With HSE06 at r2SCAN's lattice, we obtain for the Si_Hf-Hᵢ complex in hafnium(IV) silicate (#141) (charge -1, C1 symmetry, local vibrational mode: the 2nd highest of 4, a bend or wag of H across its bond to Si, in a phonon gap) (remark: its lab check passed, but had no case like this) an ω_harm of 835 cm^-1. Calculations on C atoms randomly occupying interstitial sites in nickel disilicide (#225) (defect-to-lattice-site ratio 12.1:100) with DFT-PBEsol (remark: the lattice partly rebuilt itself on relaxing; a cell changed shape, which a film might not allow) yield a closest C···C contact of 2.86 Å, a minimum interatomic distance r_min for C-Ni pairs of 1.87 Å, a minimum interatomic distance r_min for C-Si pairs of 1.80 Å, a closest Ni···Ni contact of 2.51 Å, a minimum interatomic distance r_min for Ni-Si pairs of 2.16 Å and a closest Si···Si contact of 2.29 Å. Calculations on the gas-phase dipolar dissociation e⁻ + Pt(CO)₂ → Pt(CO)⁻ + CO⁺ + e⁻ with PBE0-D3(BJ)//ωB97X-D3(BJ) (remark: not checked against measurements) yield a 0 K thermochemical limit for the reaction of 15.03 eV. With r2SCAN ΔSCF on r2SCAN+rVV10 geometries, we obtain for a surface Ti atom (bonded to H and 8 Si; level with the adsorbate-free surface's top heavy atom) beside reacted Ta(NtBu)(NEt2)3 (split into C12H29N3Ta (on Si and Ti) and C4H10N (on Si and Ti)) on clean (001)-oriented C54 TiSi₂ surface (adsorbed at a surface density of 0.64 × 10¹⁴ per cm²) (remark: its lab check passed, but had no case like this; the thin slab distorts; the surface is metastable, as it has a lower form; other products may be lower) a binding energy offset of the titanium 2p3/2 photoemission peak from the substrate's own peak of 0.45 eV, an initial-state term of ΔEB(Ti 2p3/2) relative to the substrate line of 0.78 eV and a screening component of the substrate-referenced titanium 2p3/2 binding-energy shift of -0.33 eV. Calculations on the Al_Fe defect in bcc elemental iron (#229) with DFT-PBEsol yield a local moment of the impurity atom of 0.0 Bohr magnetons and a defect-induced change in total magnetic moment of -3.5 Bohr magnetons. Calculations on the band of the antisymmetric Si-Cl stretch of Cl bonded to Si (mixed with the motion of the slab's own bonds; the higher in wavenumber of 2 such; one mode per cell) at the reacting site after the step O-H* + SiCl4 → O-SiCl3* + HCl on amorphous SiO₂ with 4.1 OH/nm² (A_cell = 1.5 nm²) with r2SCAN+rVV10 (remark: not checked against measurements; one small patch, and a learned potential made the glass; the product may have lower forms; less sure, as it couples to atoms that were held) yield an IR intensity per cell with the field normal to the surface of 1.1 km/mol. Calculations on a freestanding NW (wire axis ∥ [100], D = 1.68 nm) of iridium (#225) (periodic cell containing 60 atoms) with RPBE on rescaled r2SCAN geometries yield an electronic density of states at the Fermi energy, N(EF) of 0.915 states/(eV atom). With DFT-HSE06, we obtain for the tetragonal P42/nmc phase of HfO₂ with Al (12.5% of cation sites) and Si (6.25% of cation sites), charge-balanced by vacancies on 3.12% of the O sublattice (fully relaxed, single Hf₂₆Al₄Si₂O₆₂ SQS) (remark: not checked against measurements; the tetragonal cell is distorted, and is tetragonal only on average) a calculated electronic band gap (counting any defect levels) of 5.90 eV. Calculations on a single N dopant replacing a host atom 1.8 Å under the Cu(100) surface (nitrogen relaxes away from the ideal site) with rev-vdW-DF2 (remark: this method missed its lab check on pure metals) yield a substitutional incorporation energy (N source: gaseous NH₃ minus 3/2 H₂, Cu sink: crystalline Cu) of 2.09 eV and a segregation energy E_seg with respect to the same type of site at a depth of 5.4 Å (negative if this site is favoured) of -1.37 eV. Calculations on a Zn atom (bonded to 5 O; 2.51 Å from the defect) at interstitial H (charge +1; as a hydroxyl; nearest metals Zn at 2.2 Å, Zn at 2.4 Å, Zn at 2.5 Å, In at 2.6 Å and In at 2.7 Å) in a-In-Zn-O (cation ratio In:Zn = 1:1) with DFT-r2SCAN (remark: such values missed their lab check; a learned potential made the glass; includes a lasting rearrangement of the glass) yield a zinc-67 quadrupolar coupling C_Q of 11.5 MHz and a quadrupolar asymmetry parameter ηQ of 0.35. With r2SCAN+rVV10, we obtain for 2L PtS₂ with antiparallel AbC-AcB stacking order (stacking notation starts at the bottom, capitals mark anions) (remark: not checked against measurements) a valence band edge Ev relative to the upper vacuum level (at fractional position 0.25 along the line from Γ to K) of -6.111 eV, a layer 1 character of the valence-band maximum (bottom layer = 1) of 54 %, a layer 2 character of the valence-band maximum (bottom layer = 1) of 46 %, a lowest conduction-band energy referred to the vacuum above (at 0.50 of the way from the zone centre to M) of -4.756 eV, a share of the CBM partial charge density in layer 1 from the bottom of 42 % and a share of the CBM partial charge density in layer 2 from the bottom of 58 %. With RPBE on rescaled PBEsol geometries, we obtain for an isolated 1.2 nm thick (110) slab of cobalt monoaluminide (#221) (slab of 6 atomic layers, ordered F adlayer (8.9 atoms/nm²) on the top surface, 300 K, transport along [1-10]) (remark: not checked against measurements) a ballistic conductance per unit width of 5.26 G₀/nm, a G_ballistic/A of 0.335 ×10¹⁵ S/m², a Sharvin conductance per unit area relative to the bulk value of 0.799, a relative conductivity σ/σ_bulk (constant-τ approximation, same τ for both) of 0.475 and a ballistic conductance normalised by that of the bare film for the same transport direction of 0.815. Calculations on a Zn atom (bonded to 4 O; 3.62 Å from the defect) at an O vacancy (charge 0; the missing O was bonded to 4 Zn; nearest metals Zn at 1.5 Å, Zn at 1.8 Å, Zn at 1.9 Å, Zn at 3.2 Å and Zn at 3.3 Å) in amorphous mixed oxide of indium, gallium and zinc in the atomic proportions 1:1:4 with DFT-r2SCAN (remark: such values missed their lab check; a learned potential made the glass; the sign means little, as η is near 1) yield a zinc-67 quadrupolar coupling C_Q of -22.1 MHz and a quadrupolar asymmetry parameter ηQ of 0.91. Calculations on the C_O defect in periclase (magnesium monoxide) (1×10²⁰ cm⁻³ defects in the +4 charge state, C displaced on relaxation into an interstitial–vacancy-like pair, without phonon–carrier scattering) with PBEsol (partly with r2SCAN force constants) + T-matrix and Boltzmann transport (remark: the same calculation in r2SCAN missed its lab check on dopants that give free carriers) yield a lattice thermal conductivity at room temperature with defect scattering from the mass difference only of 54.0 W/(m K). Calculations on an O atom (neighbours Ga at 1.86 Å (which has 3 O), Zn at 1.95 Å (4 O), In at 2.16 Å (5 O); 2.8 Å from the defect) at an O vacancy holding two H (charge 0; as two H on metals; the missing O was bonded to 2 In, 1 Ga and 1 Zn; nearest metals Zn at 2.0 Å, Ga at 2.4 Å, In at 2.5 Å, In at 2.5 Å and Ga at 3.3 Å) in InGaZnO₄ in a low-density amorphous state at 4.75 g/cm³ with LAK on r2SCAN geometries (remark: such values missed their lab check; a learned potential made the glass; the sign means little, as η is near 1) yield a ¹⁷O C_Q of -2.35 MHz and a quadrupolar asymmetry parameter ηQ of 0.95. Calculations on wurtzite GaN with 8.33% La on the cation sublattice (-1% biaxially strained (0001) film, disorder represented by a single Ga₄₄La₄N₄₈ SQS, concerted polarization flip through the flat-layered hexagonal structure) with r2SCAN+rVV10 yield a volume per cation at the transition state of 25.03 Å3, a c/a (TS) of 1.738 and a calculated electronic band gap (at the transition state) of 1.68 eV. With harmonic transition-state theory on r2SCAN+rVV10//rev-vdW-DF2, we obtain for the surface step NH* + O* → OH* + N* over Al/Sc-terminated Al₃Sc(111) (remark: the same calculation in rev-vdW-DF2 missed its lab check on barriers) a log10 k_fwd (s⁻¹ per site, unit coverages) at 200 °C of -4.2, a log10 k_fwd (s⁻¹ per site, unit coverages) at 300 °C of -1.1, a log10 k_fwd (s⁻¹ per site, unit coverages) at 400 °C of 1.0 and a log10(k_rev/s⁻¹) at 300 °C, per site at unit coverages of 12.9. With DFT-HSE06, we obtain for Ag on Ga's site in β-Ga2O3 (C2/m) (in its lowest form at each charge) (remark: the supercell may bias an open shell's anisotropy; not checked against measurements) a strain derivative of the defect formation energy, dE_f/dε, for biaxial tension in the (001) plane, q = +1, EF at the VBM of -68 meV/% and a formation energy strain slope, uniaxial tension ∥ [100], q = +1, EF − E_VBM = 0 of 16 meV/%. With LDA on PBEsol geometries, we obtain for random substitution of aluminum by rhodium in rhodium aluminide (#221) (concentration 6% on the aluminum sublattice, 2.8 per 100 sites overall) an electronic density of states at the Fermi energy, N(EF) of 0.30 states/(eV atom). With transition-state theory on ωB97M-V//r2SCAN+rVV10, we obtain for dichlorobis(cyclopentadienyl)hafnium adsorbed on amorphous Ta2O5 with 4.7 OH per nm² (1.27 nm² cell, gas at 10 Pa) (remark: not checked against measurements; one patch of a glass that a learned potential made; the slab has a lower form) a log10 of the equilibrium fractional coverage by the intact molecule at 250 °C, ignoring reactions of -0.2. Calculations on a surface Ru atom (bonded to H and 9 Ru; level with the adsorbate-free surface's top heavy atom; one of 4 alike) beside reacted SiH3(NMe2) (split into C2H6NSi (on Ru) and 3 × H (on Ru)) on bare Ru(0001) (coverage 0.99 per nm²) with PBEsol ΔSCF on r2SCAN+rVV10 geometries (remark: its lab check passed, but had no case like this; other products may be lower) yield a Ru 3d5/2 core-level binding energy relative to EF (calibrated against one experimental peak) of 279.71 eV and a binding energy offset of the ruthenium 3d5/2 photoemission peak from the substrate's own peak of -0.28 eV. With ωB97X-D3(BJ), we obtain for gaseous WH2F⁻ (quintet, anion of: fluorodihydridotungsten) a W–H distance (center to ligand) of 1.781 Å, an internuclear separation R(W–F) of 2.006 Å, an angle subtended at W by F and H of 137 degrees and a H–W–H valence angle of 86 degrees. Calculations on gaseous ZnCpEt (name: (cyclopentadienyl)(ethyl)zinc) with ωB97X-D3(BJ) yield a shortest distance from the central zinc atom to a ligand carbon atom of 1.956 Å, a longest Zn–C distance from the central atom to a ligand of 2.289 Å and an angle between the Zn–C bond and the Zn–Cp centroid vector of 177 degrees. With ωB97X-D3(BJ), we obtain for the gas-phase oxidative addition MoCp2 + CH3OH → MoH(CH3O)Cp2 a Δ‡S at 298 K and 1 bar (singlet PES, referenced to separated reactants) of -191.2 J/(mol K) and a zero-point vibrational energy contribution to the enthalpy of activation from separated reactants along the singlet path of 0.5 kJ mol⁻¹.